According to DFT-HSE06, C on O's site next to S on O's site in monoclinic HfO2 (P21/c) (charge -1, spin 1/2, on the O site with 4 Hf at a mean 2.20 Å and the O site with 3 Hf at a mean 2.08 Å, about C1 symmetry, nucleus: S with 4 Hf at 2.37 to 3.02 Å, 1 C at 2.39 Å and 1 O at 2.70 Å, part of the defect, 2.39 Å from the atom with the most spin) (remark: this charge is never the stable one; the sign means little, as η is near 1) has a ³³S quadrupolar coupling constant C_Q of 12.1 MHz and an asymmetry parameter of the electric-field-gradient (EFG) tensor of 0.98.

According to PBEsol on HSE06 geometries, a gallium–sulfur defect pair (Ga_Si–S_O) in quartz (O₂Si) (P3₂21, No. 154) (charge 0, spin 1/2, about C1 symmetry, nucleus: S with 1 Si at 2.12 Å and 1 Ga at 2.34 Å, part of the defect and with the most spin) has a ³³S quadrupolar coupling constant C_Q of -30.4 MHz and a N↑ − N↓ in the atom's Voronoi cell of 0.736 electrons.

At the DD-PBE0 on HSE06 geometries level, a complex of sulfur on the carbon site and vanadium on the silicon site in 4H-CSi (P6₃mc, No. 186) (4H polytype, charge +2, spin 1/2, on the quasi-cubic site of C and the quasi-cubic site of Si, about Cs symmetry, nucleus: S with 3 Si at 2.19 to 2.20 Å and 1 V at 2.38 Å, part of the defect, 2.38 Å from the atom with the most spin) shows a ³³S quadrupolar coupling constant C_Q of 4.09 MHz and a N↑ − N↓ in the atom's Voronoi cell of 0.005 electrons.

At the DFT-HSE06 level, an aluminum–sulfur defect pair (Al_Ge–S_Ge) in Ge (at the measured lattice, charge 0, spin 1/2, about C3v symmetry, nucleus: S with 1 Al at 2.41 Å and 3 Ge at 2.51 to 2.52 Å, part of the defect, 2.51 Å from the atom with the most spin) (remark: the cell is far too small for this state; sensitive to the k-mesh) shows a ³³S quadrupolar coupling constant C_Q of 9.30 MHz, an asymmetry parameter of the electric-field-gradient (EFG) tensor of 0.00, a N↑ − N↓ in the atom's Voronoi cell of 0.057 electrons, a local s-channel spin population (PAW-sphere projection) of 0.049 electrons, an integrated p spin density inside the atomic PAW sphere of -0.009 electrons and an integrated d spin density inside the atomic PAW sphere of 0.003 electrons.

At the DD-PBE0 on HSE06 geometries level, sulfur on the silicon site (S_Si) in zinc-blende Si₀.₅Ge₀.₅ (F4̄3m, No. 216) (an ordered alloy, charge +1, spin 1/2, about Td symmetry, nucleus: S with 4 Ge at 2.51 Å, part of the defect, 2.51 Å from the atom with the most spin) shows a ³³S quadrupolar coupling constant C_Q of 0.00 MHz and a N↑ − N↓ in the atom's Voronoi cell of 0.055 electrons.

According to r²SCAN on HSE06 geometries, a sulfur–vacancy defect pair (S_As–V_Ga) in AsGa (charge 0, spin 1, about Cs symmetry, nucleus: S with 3 Ga at 2.37 Å, part of the defect, 4.01 Å from the atom with the most spin) (remark: the ground state is unsure) has a ³³S quadrupolar coupling constant C_Q of 18.7 MHz and a N↑ − N↓ in the atom's Voronoi cell of 0.012 electrons.

According to PBEsol on HSE06 geometries, S on Si's site next to interstitial N in diamond cubic Si (Fd-3m) (charge 0, spin 1/2, about Cs symmetry, nucleus: S with 3 Si at 2.30 to 2.34 Å, part of the defect, 2.34 Å from the atom with the most spin) (remark: the cell is far too small for this state) has a ³³S quadrupolar coupling constant C_Q of 23.9 MHz and a N↑ − N↓ in the atom's Voronoi cell of 0.037 electrons.